{"compound": "W2VS3Se3", "space_group": "#8", "system": "+1.5% biaxial strain in the (100) plane", "method": "r2SCAN+D3(BJ)", "longest distance from W to its first shell of neighbours [Å]": 2.533, "strain normal to the (100) plane [%]": -0.786}
{"compound": "RbKInSb", "space_group": "#187", "method": "SevenNet-l3i5 (machine-learned potential)", "elastic constant C11 [GPa]": 17.60, "elastic constant C12 [GPa]": 21.87, "elastic constant C13 [GPa]": 10.51, "elastic constant C33 [GPa]": 20.55, "elastic constant C44 [GPa]": 7.33}
{"compound": "Ta5Cr3", "space_group": "#123", "method": "DFT (r2SCAN)", "volume [Å³/atom]": 15.5}
{"compound": "CaMgAg2Au3", "space_group": "C2", "method": "r2SCAN+SOC", "remark": "doubtful", "density of states within about 0.2 eV of the Fermi level [states/eV per atom]": 0.330}
{"compound": "Te3As4", "space_group": "R-3m", "system": "-1.2% biaxial strain in the (0001) plane", "method": "rev-vdW-DF2", "volume [Å³/atom]": 25.7}
{"compound": "Ni5Al3", "space_group": "P3m1", "system": "spins ferromagnetic", "method": "DFT-PBEsol", "net magnetic moment [μB/atom]": 0.16}
{"compound": "Mg3Pb3Cu4In4", "space_group": "#8", "system": "Cm order with 88% unlike pairs", "method": "DFT-PBEsol", "density of states within about 0.4 eV of the Fermi level [states/eV per atom]": 0.351}
{"compound": "ordered NbGa0.5Al1.5", "space_group": "#166", "method": "BEEF-vdW", "volume [Å³/atom]": 15.8}